Calculated properties

With r2SCAN, we obtain for BaCu2Sb2 (barium copper antimonide) (space group #129) a SC transition temperature (mu star = 0.10) of 0.00 K and a SC transition temperature (mu star = 0.16) of 0.00 K. Calculations on Ca2IrAl3 (space group P63/mmc) with r2SCAN yield a SC transition temperature (mu star = 0.10) of 1.1 K and a SC transition temperature (mu star = 0.16) of 0.16 K. Calculations on Zr4N5 (space group C2/m) with r2SCAN yield a SC transition temperature (mu star = 0.10) of 11 K and a SC transition temperature (mu star = 0.16) of 5.4 K. With r2SCAN, we obtain for Zr5C3As2 (space group #166) a SC transition temperature (mu star = 0.10) of 4.1 K and a SC transition temperature (mu star = 0.16) of 1.3 K. Calculations on HfTaN (hafnium tantalum nitride) (space group #129) with PBEsol + spin-orbit coupling yield a SC transition temperature (mu star = 0.10) of 2.5 K and a SC transition temperature (mu star = 0.16) of 0.79 K. With r2SCAN, we obtain for CaAu2 intermetallic (space group #74) a SC transition temperature (mu star = 0.10) of 0.00 K and a SC transition temperature (mu star = 0.16) of 0.00 K. Calculations on YMgAl (space group P-62m) with r2SCAN yield a SC transition temperature (mu star = 0.10) of 0.00 K and a SC transition temperature (mu star = 0.16) of 0.00 K. With r2SCAN, we obtain for Ta6RhIr intermetallic (space group #200) a SC transition temperature (mu star = 0.10) of 0.00 K and a SC transition temperature (mu star = 0.16) of 0.00 K. With PBEsol + spin-orbit coupling, we obtain for LaPtSi2 (lanthanum platinum silicide) (space group #63) a SC transition temperature (mu star = 0.10) of 0.46 K and a SC transition temperature (mu star = 0.16) of 0.00 K. Calculations on BaCuIn2Sn intermetallic (space group #107) with PBEsol + spin-orbit coupling yield a SC transition temperature (mu star = 0.10) of 0.45 K and a SC transition temperature (mu star = 0.16) of 0.00 K. With r2SCAN, we obtain for Zr3Al4C6 (zirconium aluminum carbide) (space group #166) a SC transition temperature (mu star = 0.10) of 0.00 K and a SC transition temperature (mu star = 0.16) of 0.00 K. Calculations on ScZrNi2Al4 intermetallic (space group #38) with r2SCAN yield a SC transition temperature (mu star = 0.10) of 0.00 K and a SC transition temperature (mu star = 0.16) of 0.00 K.